Computed values

- tetragonal Sr$_8$Ti$_8$C$_9$ [P4/nmm, no. 129]: r²SCAN E$_f$ -0.4 eV per atom
- cubic Li$_6$NI$_3$ [Fm$\bar{3}$m, no. 225]: HSE computed lowest direct bandgap 3.68 eV